DFT results

| compound | space group | theory | result |
|---|---|---|---|
| YAgMgF6 | P42nm | r2SCAN | electron mass m* in the basal (ab) plane 0.62 m₀; electron effective mass along the c axis 0.60 m₀ |
| La4Cu3MoO12 | P2_1/m | r2SCAN | electron effective mass along the c axis 2.8 m₀; electron mass parallel to the a-axis 5.2 m₀ |
| KHf(CO3)(PO4) | P2_1 | r2SCAN | electron effective mass along the b axis 2.7 m₀; electron mass parallel to the a-axis 7.3 m₀ |
| Rb2LiNp3S8 | P1 | r2SCAN+rVV10 | electron effective mass at 9° from the a axis 1.2 m₀; electron effective mass at 12° from the normal to the ac plane 7.6 m₀ |
| K3AlAs2 | P-1 | r2SCAN+rVV10 | electron effective mass along an axis tilted 13 degrees from [1−1−1] 0.26 m₀; effective electron mass at 19° to the a* axis 0.27 m₀; me* at 21° from b 0.28 m₀ |
| CuPtWO6 | Pc | r2SCAN | electron mass 20° off the c-axis 2.0 m₀; electron effective mass along the b axis 3.9 m₀; effective electron mass at 20° to the a* axis 6.7 m₀ |
| TlPSeS2 | Immm | r2SCAN+rVV10 | electron mass parallel to the a-axis 0.60 m₀; electron effective mass along the c axis 0.74 m₀; electron effective mass along the b axis 1.1 m₀ |
| C8H8Cl2O4S | P-1 | r2SCAN+rVV10 | electron effective mass at 13° from the a axis 4.7 m₀; electron effective mass along an axis tilted 11 degrees from [1−1−1] 8.4 m₀; electron effective mass along an axis tilted 26 degrees from [01−1] 34 m₀ |